Computed values

Formula; Case; Functional; r(C···H) of the scissile bond in the transition structure [angstrom]; TS imaginary mode frequency with a frozen slab (absolute value) [1/cm]; net atomic Bader charges summed over the adsorbate in the transition state [e]; ZPVE correction to the forward barrier height [eV]
reaction Ru(tmm)(CO)3* → Ru(CH2C(CH)CH2)(CO)3* + H* on Ru(0001) precovered with 3.1 tmm per nm²; 1.59 nm² cell, tmm: trimethylenemethane; rev-vdW-DF2; 1.55; 741; -1.03; -0.22